{"compound": "ordered Hf₀.₅Zr₀.₅SSe", "space_group": "No. 164", "system": "+1% uniaxial strain along [1-100]", "method": "PBE+D3(BJ)", "lowest Γ-point phonon frequency excluding acoustic modes (imaginary reported as negative) [cm^-1]": 28.32}
{"compound": "SnPbCsF₅", "space_group": "No. 69", "method": "DFT-LDA", "lowest Γ-point phonon frequency excluding acoustic modes (imaginary reported as negative) [cm^-1]": -75.93}
{"compound": "ordered CuBr₀.₇₅Cl₀.₂₅", "space_group": "No. 221", "method": "DFT (PBEsol)", "lowest Γ-point phonon frequency excluding acoustic modes (imaginary reported as negative) [cm^-1]": -45.27}
{"compound": "Ga₆SbBi₅", "space_group": "No. 8", "method": "PET-MAD-S 1.6 (machine-learned potential)", "lowest Γ-point phonon frequency excluding acoustic modes (imaginary reported as negative) [cm^-1]": 36.62}
{"compound": "SbI₃", "system": "nanosheet, -1.6% biaxial strain in its plane", "method": "PET-OMat-S (machine-learned potential)", "lowest Γ-point phonon frequency excluding acoustic modes (imaginary reported as negative) [cm^-1]": 27.96}
{"compound": "MgCaPBr", "space_group": "No. 160", "method": "MACE-MPA-0+D3(BJ) (machine-learned potential)", "lowest Γ-point phonon frequency excluding acoustic modes (imaginary reported as negative) [cm^-1]": 81.03}
{"compound": "NbTiS₄", "space_group": "No. 187", "method": "GFN1-xTB (tight binding)", "lowest Γ-point phonon frequency excluding acoustic modes (imaginary reported as negative) [cm^-1]": -33.74}
{"compound": "HfSSe", "space_group": "No. 156", "system": "+3% shear strain between [0001] and [1-100]", "method": "PBE+D3(BJ)", "lowest Γ-point phonon frequency excluding acoustic modes (imaginary reported as negative) [cm^-1]": 107.2}
{"compound": "ScF3", "space_group": "Pm-3m", "method": "revPBE", "lowest Γ-point phonon frequency excluding acoustic modes (imaginary reported as negative) [cm^-1]": 116.2}
{"compound": "SnPbF₂I₂", "space_group": "No. 99", "method": "PET-MAD-S 1.6 (machine-learned potential)", "lowest Γ-point phonon frequency excluding acoustic modes (imaginary reported as negative) [cm^-1]": -87.97}
{"compound": "Ti₂ZrSr₃O₉", "space_group": "No. 164", "method": "rigid-ion Morse (force field)", "lowest Γ-point phonon frequency excluding acoustic modes (imaginary reported as negative) [cm^-1]": 109.1}
{"compound": "BaGe₂P₂", "space_group": "No. 139", "method": "PET-MAD-S 1.6 (machine-learned potential)", "lowest Γ-point phonon frequency excluding acoustic modes (imaginary reported as negative) [cm^-1]": 31.99}
{"compound": "delafossite AgAlO2", "space_group": "R-3m", "method": "r2SCAN meta-GGA", "lowest Γ-point phonon frequency excluding acoustic modes (imaginary reported as negative) [cm^-1]": -57.44, "ε∞ (isotropic average)": 4.997, "orientationally averaged refractive index in the long-wavelength limit": 2.235}
{"compound": "CuMgO₂", "space_group": "No. 187", "method": "DFT (PBE)", "lowest Γ-point phonon frequency excluding acoustic modes (imaginary reported as negative) [cm^-1]": 204.8}
{"compound": "Ni₂PtCo", "space_group": "No. 10", "method": "MACE-MPA-0 (machine-learned potential)", "lowest Γ-point phonon frequency excluding acoustic modes (imaginary reported as negative) [cm^-1]": 87.46}
{"compound": "wurtzite CdSe", "method": "DFT-LDA", "lowest Γ-point phonon frequency excluding acoustic modes (imaginary reported as negative) [cm^-1]": 32.75}
{"compound": "Ga3Al2N4As", "space_group": "R3m", "method": "PET-OMAD-S (machine-learned potential)", "lowest Γ-point phonon frequency excluding acoustic modes (imaginary reported as negative) [cm^-1]": 19.48}
{"compound": "CoFe₆", "space_group": "No. 12", "method": "PET-OMat-S (machine-learned potential)", "lowest Γ-point phonon frequency excluding acoustic modes (imaginary reported as negative) [cm^-1]": 122.4}
{"compound": "Li3Ag", "space_group": "Fm-3m", "system": "+2.4% biaxial strain in the (001) plane, other dimensions held", "method": "DFT (PBEsol)", "lowest Γ-point phonon frequency excluding acoustic modes (imaginary reported as negative) [cm^-1]": 156.5}
{"compound": "ordered Cd₀.₅Zn₀.₅S₀.₅Se₀.₅", "space_group": "No. 156", "system": "-1.6% uniaxial strain along [0001]", "method": "DFT-LDA", "lowest Γ-point phonon frequency excluding acoustic modes (imaginary reported as negative) [cm^-1]": 42.30}
{"compound": "spinel Mg₂SiO₄", "system": "+1.8% shear strain between [001] and [110]", "method": "rigid-ion Morse (force field)", "lowest Γ-point phonon frequency excluding acoustic modes (imaginary reported as negative) [cm^-1]": 224.7}
{"compound": "ordered CuMnAs₀.₅Sb₀.₅", "space_group": "No. 99", "method": "PET-OMat-S (machine-learned potential)", "remark": "not the ground state", "lowest Γ-point phonon frequency excluding acoustic modes (imaginary reported as negative) [cm^-1]": 93.40}
{"compound": "In₂NP", "space_group": "No. 156", "method": "SevenNet-0 (machine-learned potential)", "lowest Γ-point phonon frequency excluding acoustic modes (imaginary reported as negative) [cm^-1]": 56.55}
{"compound": "AlBaSi", "space_group": "No. 187", "system": "-1% biaxial strain in the (0001) plane", "method": "AM05", "lowest Γ-point phonon frequency excluding acoustic modes (imaginary reported as negative) [cm^-1]": 108.0}